DFT results

We ran r2SCAN meta-GGA on BeSn3O7 in P6_3, no. 173 and found that its volume is 12 Å³ per atom.

When H_i in GaAl3Sb3As in Pmn2_1, no. 31 is calculated with the study of a defect (r2SCAN+rVV10, against HSE06's band edges), the defect's formation energy in mid-gap, under the growth that favours it is 1.51 eV.

We ran r2SCAN+rVV10 on Al16O23 in C2, no. 5 and found that its magnetic moment is 0.0 μB per atom.

When YSc3Rh4Te4 in P-43m, no. 215 is calculated with HSE06 hybrid DFT, the calculated least direct gap is 1.04 eV and the calculated band gap with spin-orbit coupling is 0.95 eV.